Simulation summary

According to PBEsol, La on the Ca site (La_Ca) in CaRuZn (C2/m) (site fraction 1/12) has a substitution energy of -0.23 eV. According to HSE06, the neutral Ba vacancy (V_Ba) in Ba₂O₆RuTi (I4/mmm) (supercell of 30 atoms) has a cell spin magnetic moment of 8 μB and a largest atomic spin magnetic moment of 1.647 μB.